Computed values

1. 4-atom palladium cluster on the (111) surface of platinum, most stable 3D or vertical isomer: r2SCAN+rVV10 shortest Pd-Pd distance within the cluster 2.57 Å, shortest distance to a surface Pt atom 2.61 Å, net Bader charge on the cluster 0.30 e, net Hirshfeld spin moment on the cluster 1.2 μB, adhesion energy against the free cluster frozen in this shape (positive if bound) 7.32 eV
2. Pd_6 cluster on monolayer MoSe2, most stable flat-lying geometry: r2SCAN+rVV10 shortest Pd-Pd distance within the cluster 2.75 Å, shortest distance to a surface Se atom 2.38 Å, net Bader charge on the cluster -0.01 e, net Hirshfeld spin moment on the cluster 0.0 μB, adhesion energy against the free cluster frozen in this shape (positive if bound) 7.34 eV
3. Pd_n (n = 2) on O-precovered W(110) (½ ML O in threefold hollows, 2×1 periodicity), most stable flat-lying geometry: r2SCAN+rVV10 shortest Pd-Pd distance within the cluster 2.85 Å, shortest distance to a surface W atom 2.58 Å, net Bader charge on the cluster -0.58 e, net Hirshfeld spin moment on the cluster 0.0 μB, adhesion energy against the free cluster frozen in this shape (positive if bound) 7.45 eV